Computed values

RPBE run on D022 TaAl3 in I4/mmm, (100) surface, 11.5 Å film finished: theoretical energy gap = 0.00 eV; vs experiment: bulk TaAl3 (I4/mmm): band gap = 0 eV (metallic, no gap)
PET-OMAD-S (machine-learned potential) run on AgCuIn₄ in I422, no. 97, Cd dopant on an Ag site (Cd_Ag), 1 in 4 finished: ΔE_sub = 0.36 eV
GGA-PBEsol run on CdHgZn₂S₄ in P3m1, no. 156, As dopant on a S site (As_S) (next to 1 Hg and 3 Zn), under +2.4% of biaxial strain in the (0001) plane, 6.25% As finished: a = 4.039 Å, c = 12.95 Å, average of the 4 shortest interatomic distances from the doping site = 2.467 Å, per-atom volume change ΔV/V0 = 0.627 %
r2SCAN+rVV10 run on ZrSn₃S₈ in C2/m, no. 12, Sb dopant on a S site (Sb_S) (site 3 of 4), 12.5% Sb (remark: doubtful) finished: net μ_spin per cell = 0.285 μ_B, maximum local spin moment = 0.047 μ_B
r²SCAN run on osmium(IV) sulfide (OsS₂) in Pnnm, no. 58, (100) facet, 9.0 Å film finished: surface energy = 2.21 J m-2
GGA-PBE run on NbTiO₄ in I-4m2, no. 119, (100) facet, 3.9 Å film finished: near-Fermi-level density of states (DOS, window half-width ≈ 0.2 eV) = 0.375 states/eV per atom
RPBE run on NbMo in Pm-3m, no. 221 finished: theoretical energy gap = 0.00 eV
RPBE run on Pb₂SnSe₃ in Immm, no. 71, (100) facet, 10.7 Å film (remark: doubtful: the k-points may have missed a band edge, or a crossing of bands) finished: CBM depth below vacuum = 3.74 eV